DFT results

Q: What does r²SCAN give for W2NiRh2Ir3 (space group Amm2, orthorhombic)?
A: The formation energy is -0.28 eV/atom.

Q: What does HSE give for Ba8Mo8O31(O2) (space group P1, triclinic)?
A: The calculated band gap is 4.86 eV.